DFT results

When Zn4Se3Te (Pmm2, #25) ([100]–[001] shear strain: +5.4%) is calculated with rVV10, the calculated minimum vertical band gap is 0.852 eV.